First-principles data

GaPW [C2, #5], under biaxial strain of +4.5% in the (001) plane / MACE-MPA-0 (machine-learned potential) / E(ε) − E(0) 35.96 meV atom⁻¹ / average in-plane stress (σ$_{xx}$ + σ$_{yy}$)/2 (tensile > 0) 8.438 GPa
In4AlAsSb4 [R3m], -1% biaxial strain in the (0001) plane / PET-OMat-S (machine-learned potential) / E(ε) − E(0) 1.832 meV atom⁻¹ / average in-plane stress (σ$_{xx}$ + σ$_{yy}$)/2 (tensile > 0) -0.895 GPa
Ag$_2$SSe$_3$SiZn [Cm, #8], under biaxial strain of +1.2% in the (001) plane / r2SCAN / E(ε) − E(0) 1.604 meV atom⁻¹ / average in-plane stress (σ$_{xx}$ + σ$_{yy}$)/2 (tensile > 0) 0.965 GPa
Na$_4$O$_5$U [I4/m, #87], +2.25% uniaxial deformation along [001], cell otherwise fixed / PBEsol / E(ε) − E(0) 3.366 meV atom⁻¹ / axial stress under uniaxial loading (tensile positive) 3.499 GPa
Al$_2$NbO$_8$V [Pmma, #51], under biaxial strain of +2.4% in the (001) plane / PET-MAD-S 1.6 (machine-learned potential) / E(ε) − E(0) 5.112 meV atom⁻¹ / average in-plane stress (σ$_{xx}$ + σ$_{yy}$)/2 (tensile > 0) 2.862 GPa
CrMnO$_6$Ti [P312, #149], under +2.4% shear between [0001] and [1$\bar{1}$00] / r2SCAN (remark: not the ground state; doubtful: the cells may differ in a second way, such as a distortion that only some of them made, so their differences needn't come from the stated change) / E(ε) − E(0) -2.400 meV atom⁻¹ / shear component of the stress tensor 1.959 GPa
Zr2SnSSe5 [Cm], +1.6% biaxial strain in the (001) plane / rev-vdW-DF2 / E(ε) − E(0) 4.249 meV atom⁻¹ / average in-plane stress (σ$_{xx}$ + σ$_{yy}$)/2 (tensile > 0) 1.691 GPa
S$_2$Se$_2$Sn$_7$Te$_3$ [R$\bar{3}$m, #166], +2.4% biaxial strain in (0001), no Poisson relaxation / r2SCAN / E(ε) − E(0) 10.90 meV atom⁻¹ / average in-plane stress (σ$_{xx}$ + σ$_{yy}$)/2 (tensile > 0) 2.476 GPa
Y4PdAu2Zn [R-3m], -1% uniaxial strain along [11-20] / PET-OMat-S (machine-learned potential) / E(ε) − E(0) 0.538 meV atom⁻¹ / axial stress under uniaxial loading (tensile positive) -0.752 GPa
GeHfRu [Pnma, #62], under biaxial strain of -0.5% in the (100) plane / SevenNet-l3i5 (machine-learned potential) / E(ε) − E(0) 0.449 meV atom⁻¹ / average in-plane stress (σ$_{xx}$ + σ$_{yy}$)/2 (tensile > 0) -0.847 GPa
Co$_2$Fe$_4$Pd [I4mm, #107], under biaxial strain of -1.6% in the (110) plane / EAM (force field) / E(ε) − E(0) 6.765 meV atom⁻¹ / average in-plane stress (σ$_{xx}$ + σ$_{yy}$)/2 (tensile > 0) -5.939 GPa
Br$_3$CsMn [P6$_3$/mmc, #194], under biaxial strain of -2% in the (0001) plane / PET-OMat-S (machine-learned potential) (remark: not the ground state) / E(ε) − E(0) 2.540 meV atom⁻¹ / average in-plane stress (σ$_{xx}$ + σ$_{yy}$)/2 (tensile > 0) -0.610 GPa